{"formula": "amorphous InGaZnO4 of low density (5.24 g/cm³)", "case": "O atom (bonded to 3 In and 1 Ga; 2.72 Å from the defect) at an O vacancy holding one H (charge -1; as H on metal; the missing O was bonded to 1 In, 1 Ga and 1 Zn; nearest metals Ga at 1.8 Å, Zn at 2.1 Å, In at 2.3 Å, Zn at 2.9 Å and Zn at 3.2 Å)", "xc": "LAK on r2SCAN geometries", "remark": "such values missed their lab check; a learned potential made the glass; it may ionize in a larger cell; metals trap two of the electrons, and in HSE06 such forms are almost never as stable as charge +1", "NQCC C_Q for ¹⁷O [MHz]": 3.54}